[ωB97M-V//ωB97X-D3(BJ)] the gas-phase ion-pair formation e⁻ + Ni(MeCp)F → NiF⁻ + MeCp⁺ + e⁻ (remark: not checked against measurements; a ground state's spin is unsure; an electronic state is unsure): thermodynamic threshold energy at 0 K = 10.06 eV
[optB88-vdW//rev-vdW-DF2] metal–ligand bond scission on Ir(111) (Ir(cyclo[C(CH₂)CHCHCHCH])(cod)* → Ir(cod)* + cyclo[C(CH₂)CHCHCHCH]*), cod: 1,5-cyclooctadiene (remark: this method puts whole depositions too far uphill): reaction energy relative to isolated adsorbed species, without coadsorbate interactions = -0.50 eV
[scalar-relativistic r²SCAN] Sr + Ba system (two neutral atoms in free space), lowest state found, referenced to the free atoms (remark: not checked against measurements): interatomic potential energy U(r) at r = 2.4 Å = 2.574 eV, interatomic potential energy U(r) at r = 2.6 Å = 1.311 eV, interatomic potential energy U(r) at r = 2.8 Å = 0.613 eV, interatomic potential energy U(r) at r = 3 Å = 0.219 eV, interatomic potential energy U(r) at r = 3.25 Å = -0.011 eV, interatomic potential energy U(r) at r = 3.5 Å = -0.045 eV
[r²SCAN+rVV10] amorphous SiO₂ surface with an OH density of 4.1 nm⁻², reaction O-H* + (O)2WF4* → (O)3WF3* + HF (later ligand exchange; following O-H* + WF6 → O-WF5* + HF and then O-H* + O-WF5* → (O)2WF4* + HF; the grafted W is bonded to two O of the surface), 1.45 nm² supercell (remark: not checked against measurements; may be largely strain; one patch of a glass that a learned potential made): ΔE_rxn (separated products) = 1.15 eV, energy change of reaction up to the adsorbed products = 1.91 eV
[ωB97M-V//ωB97X-D3(BJ)] gas-phase ion-pair formation e⁻ + HfCp2(OH) → HfCp(OH)⁺ + Cp⁻ + e⁻ (remark: not checked against measurements): thermodynamic threshold energy at 0 K = 8.65 eV
[r²SCAN + T-matrix and Boltzmann transport] ZnInGaO₄ (R3m), silicon dopant on a gallium site (SiGa), ordered approximant, 1e20 defects/cc, each with charge +1, excl. free-carrier scattering, directional avg. (remark: this method missed its lab check on dopants that give free carriers; the defect's scattering is probably a little low; the real, disordered material conducts heat much less well): lattice contribution to thermal conductivity at 300 K including boundary scattering with Lb = 20 nm = 5.40 W/(m·K), lattice contribution to thermal conductivity at 300 K including boundary scattering with Lb = 100 nm = 9.71 W/(m·K), lattice contribution to thermal conductivity at 300 K including boundary scattering with Lb = 1000 nm = 16.6 W/(m·K)
[r²SCAN+rVV10//rev-vdW-DF2] MoBr adsorbed on Si-terminated tetragonal MoSi2(112) precovered with 7.3 Si per nm², 1.24 nm² cell (remark: the same calculation in rev-vdW-DF2 missed its lab check on clean surfaces; the search may have missed a lower arrangement of the layer): formation energy relative to Mo(s), HBr(g) and H₂(g) = -1.73 eV, shift in adsorption energy vs. the clean surface (positive if weaker) = 0.01 eV
[r2SCAN meta-GGA] B2 RuAl (Pm-3m), Ga on Al's site (remark: not checked against measurements): defect relaxation volume = 0.3 Å³, biaxial strain coefficient of the formation energy, (001) plane, tensile strain positive = -5 meV/%, slope of defect formation energy vs. axial tensile strain, uniaxial stress in the [100] direction = -2 meV/%
[r²SCAN+rVV10 with HSE06 band edges + a polaron self-interaction correction] wurtzite CdS (P6₃mc), phosphorus dopant on a sulfur site (PS) (remark: may be too deep; this method missed its lab check): acceptor ionization energy (0/-1) = 0.91 eV, (0/-1) CTL below the CBM = 1.32 eV [expt.: CdS (P63mc): defect level above the valence band 0.6 eV (for P, acceptor, deeper of two levels), defect level above the valence band 120 meV, or 0.12 eV (for P, acceptor, shallower of two listed levels)]
[r²SCAN+rVV10//rev-vdW-DF2] reaction Al(N(CH₃)₂)Cl₂* → AlCl₂* + N(CH₃)₂* on Al/Co-terminated CoAl(110) (remark: this method puts whole depositions too far uphill; the slab's lower magnetic state isn't used): reaction energy relative to isolated adsorbed species, without coadsorbate interactions = 0.08 eV
[BEEF-vdW + harmonic transition-state theory on rescaled rev-vdW-DF2 geometries and vibrations] N migration toward the interior of NiSi at its Ni/Si-terminated (111) facet, axes b < a < c, the most weakly bound atom of an adsorbed layer of 5.2 N atoms/nm² (4 per cell), with the others left on the surface, from its most stable site up to 2.15 Å deep to that 2.15 to 4.3 Å deep (remark: not checked against measurements; the layer reconstructs the surface, and other reconstructions may be lower): base-10 logarithm of the rate constant in s⁻¹ at 200 °C = -2.4, base-10 logarithm of the rate constant in s⁻¹ at 300 °C = 0.3, base-10 logarithm of the rate constant in s⁻¹ at 400 °C = 2.2
[HSE06 hybrid DFT] near-interfacial H_i defect in an a-ZrO₂/a-SiO₂ stack, on the a-ZrO₂ side, 4.6 Å from interface 1, bonds: 1 O at charge +1, 3 Zr at charge -1 (remark: one site in one model; its depth differs with its charge; this method missed its lab check): defect level (+1/-1) above EV of a-ZrO₂ = 3.96 eV, CTL (+1/-1) depth below the a-ZrO₂ CBM = 1.10 eV, defect level (+1/-1) above EV of a-SiO₂ = 4.66 eV, CTL (+1/-1) depth below the a-SiO₂ CBM = 2.81 eV
[r²SCAN ΔSCF] Ru(0001)/a-HfO₂/Ru(0001), Hf atom (bonded to 7 O at 2.01 to 2.30 Å; 5.2 Å into the amorphous HfO2 from the electrode's outer plane) in a stack (remark: atoms' shifts narrowly missed their lab check; one small model of the interface; the stack has a lower, rebuilt form; the shift's zero is unsure by a few tenths of an eV; the frozen core made Hf's shifts 21% too large in test molecules): Hf 4f binding energy shift relative to the average in amorphous HfO₂ at 3 to 5.5 Å from the metal = -0.39 eV
[HSE06 hybrid DFT] diamond cubic Si (Fd-3m), interstitial Tc, charge 0, spin 1/2, about D2d symmetry, nucleus: Si with 4 Si at 2.33 to 2.36 Å, 4.78 Å from the atom with the most spin, mean of 4 alike (remark: sensitive to the k-mesh; the isotropic part lacks core polarization): ²⁹Si HFC Axx (principal value of smallest magnitude) = 5.99 MHz, median-magnitude eigenvalue of A(²⁹Si) = 6.28 MHz, ²⁹Si principal hyperfine coupling constant of largest magnitude = 6.79 MHz
[r2SCAN meta-GGA] Cu on an Al site at the Σ3 (112)[11̄0] symmetric tilt grain boundary of L1_2-ordered Al₃Sc, 1.64 nm² per solute atom (remark: not checked against measurements; the host has moments that may be an artifact; the cut leaves faces that lie above the crystal's plain ones): Rice-Wang change in work of separation per solute atom, solute at its most stable site on either fracture surface (negative if embrittling) = -0.25 eV, change in work of separation per unit area (solute at its most stable site on either fracture surface) = -0.02 J m⁻², free-surface segregation energy ΔE_seg^FS in Al₃Sc, relative to the solute on a substitutional bulk site, for the most stable site on either fracture surface (negative = segregation favored) = -0.28 eV
[HSE06 on r²SCAN+rVV10 geometries] tetragonal (P42/nmc) HfO₂ co-doped with La on 3.12% and Al on 3.12% of the cation sites, with compensating vacancies on 1.56% of the O sites, zero external stress, random alloy modelled by one Hf₃₀LaAlO₆₃ SQS (remark: the same calculation in r2SCAN+rVV10 missed its lab check; the tetragonal cell is distorted, and is tetragonal only on average): energy above the polar orthorhombic phase (Pca2_1) = 5.8 meV per formula unit
[B2GP-PLYP-D3(BJ)//ωB97X-D3(BJ)] cleavage of the Ir(PF₃)₃–H bond in gas-phase IrH(PF₃)₃ (remark: not checked against measurements): bond cleavage energy at 0 K = 3.46 eV
[r²SCAN on r²SCAN+rVV10 geometries] OH-terminated amorphous HfO₂ (6.7 OH nm⁻²), C atom (in C5HF6O2; bonded to H and 2 C) of reacted hexafluoroacetylacetone (enol) (split into C5HF6O2 (on Hf) and H (on O)), at a coverage of 0.84/nm² (remark: one small patch, and a learned potential made the glass; other products may be lower): ground-state partial charge on C from Bader analysis = 0.18 e, C Bader charge (core-hole state, incl. hole charge) = -1.20 e, adsorbate's uptake of Bader electrons in response to core ionisation (overstates the charge transfer) = 0.12
[HISS] Si dangling bond (backed by two Ge and one O) with added H near the interface of HfO2/SiO2 on Si0.75Ge0.25(001) strained to Si, 0.4 Å into the Si₀.₇₅Ge₀.₂₅ from interface 4, lower (001) face of Si₀.₇₅Ge₀.₂₅ against SiO₂ (remark: one site in one model; a lower structure may be missing; the same calculation in HSE06 missed its lab check): binding energy of H relative to a free H atom (positive if bound), charge state 0 before and after binding = 3.72 eV, binding energy (BE) relative to gas-phase atomic H (EF − E_VBM = 0 in Si₀.₇₅Ge₀.₂₅, positive means bound) = 3.65 eV, E_bind(H) (isolated-atom reference, exothermic positive, EF at midgap of Si₀.₇₅Ge₀.₂₅) = 3.72 eV, BE w.r.t. free H atom (positive = bound, EF at Si₀.₇₅Ge₀.₂₅ CB edge) = 3.58 eV
[GGA-PBEsol] magnesium substituted for cobalt at the Σ11 (113)[11̄0] symmetrical tilt grain boundary in fluorite-structured CoSi₂, 0.94 nm² per solute atom (remark: not checked against measurements; the fracture surfaces are metastable): Rice-Wang change in work of separation per solute atom, solute at its most stable site on either fracture surface (negative if embrittling) = -1.51 eV
[ωB97M-V/SMD//B3LYP-D4] Si-H bond breaking by aqueous HF₂⁻ etchant on silicon (SiH(SiH₃)₂-H cluster model), 2 extra explicit H2O, [etchant] = 1 M, associative pathway (remark: this method missed its lab check): G_rel of the reactant complex (RC) at 25 °C, with the infinitely separated reactants set to zero = 29.2 kJ/mol, Gibbs free energy of the first transition state (Si-F bond formation) relative to the separated reactants at 25 °C = 70.9 kJ/mol, G(adduct intermediate) − G(separated reactants) at 25 °C = 63.1 kJ/mol, relative Gibbs energy of TS2 (Si-H cleavage and H transfer, 25 °C, separated reactants = 0) = 76.7 kJ/mol, product-complex free energy at 25 °C, referenced to the free reactants = -50.5 kJ/mol
[r²SCAN+rVV10] lone Mg adatom at a step of Mo(110) whose edge runs along a close-packed row (remark: the slab's magnetism may be an artefact): dNN(Mo) at the step foot = 2.80 Å, Bader charge at the step's foot = 1.24 e, magnitude of the Hirshfeld spin moment at the step's foot = 0.00 Bohr magnetons
[r²SCAN-D4//ωB97X-D3(BJ)] gas-phase conversion of NbI₅ to Nb(SiH₃)I₄ via silylation by SiH₄ with release of HI (remark: not checked against measurements): enthalpy of reaction at 298 K = 88.5 kJ/mol
[transition-state theory on r²SCAN+rVV10] pristine Ru(0001), reaction Ru(C6H6)(chd) → C12H13Ru* + H* (by C-H scission; Ru(C6H6)(chd) = (benzene)(1,3-cyclohexadiene)ruthenium) at a full inhibitor layer of acetylacetone (enol) (bound by Hacac → C5H7O2* + ½ H2; 2.5 per nm²), less one molecule per cell,, surface cell area 1.57 nm², p = 10 Pa (remark: not checked against measurements; a spectator ligand has slipped on or left its metal; assumes that the H is carried off; with estimated vibrations): log10 of the site-normalised net rate (s⁻¹) at 150 °C, parallel reactions not considered = 0.0, log10 of the site-normalised net rate (s⁻¹) at 250 °C, parallel reactions not considered = -0.2, log10 of the site-normalised net rate (s⁻¹) at 350 °C, parallel reactions not considered = -0.4